SrSc2FeO6 (R-3)
functional: HSE12s
highest spin magnetic moment among all atomic sites: 3.950 Bohr magnetons